Computed values

At the r2SCAN meta-GGA level, Cu2TiScSi2 (P2_1/m) shows a ⟨dNN⟩ (Ti site, 16-fold coordination) of 2.949 Å.